First-principles data

## FeSi-type OsSi (P213)
r2SCAN meta-GGA results
theoretical minimum vertical band gap: 0.643 eV
experiment: band gap = 0.34 eV (direct)

## SiGe (No. 6), +1.6% uniaxial deformation along [010]
HSE06@PBE results
theoretical minimum vertical band gap: 0.683 eV

## ZrHfSiGeO8 (No. 82), +1.12% [110]/[001] shear strain
PBE0@PBE results
theoretical minimum vertical band gap: 7.036 eV

## sodium carbonate (No. 194), +4.5% (0001) biaxial strain, out-of-plane dimension fixed
WC results
theoretical minimum vertical band gap: 3.039 eV